First-principles data

With DFT-HSE06, we obtain for neutral antisite Pb on the Bi sublattice (PbBi) in PbBi<sub>2</sub>Po<sub>4</sub> in R-3m, no. 166 (28-atom cell, from the pure elements) (remark: doubtful: it includes the strain energy of another functional's geometry) a formation enthalpy of 0.18 eV.
Calculations on a neutral Li vacancy in LiLaGe2 in Pnma (32-atom cell, from the pure elements) with DFT-PBEsol yield a formation enthalpy of 1.21 eV.
With SevenNet-0 (machine-learned potential), we obtain for a neutral Ga vacancy (VGa) in WGa<sub>4</sub> in Im-3m, no. 229 (40-atom cell, W-rich) a formation enthalpy of 1.88 eV.
Calculations on neutral lithium in an interstitial position (Li_i) in CsFeMo2O8 in P-3, No. 147 (relative to the pure elements, supercell of 36 atoms) with r²SCAN+rVV10 (remark: not the ground state; doubtful: it includes the strain energy of another functional's geometry) yield a formation enthalpy of -2.05 eV.